Stillinger-Weber (force field) run on tetragonal ordered Hg0.8Zn0.2S (I-4m2) finished: VRH shear modulus G = 21.80 GPa, VRH Young's modulus = 59.40 GPa, c11 = 112.2 GPa, c12 = 47.98 GPa, c13 = 58.35 GPa, c33 = 94.92 GPa